First-principles data

According to LAK, ordered Mg0.5Zn0.5Se (space group P-4m2, No. 115) has an effective mass of electrons of 0.19 m0.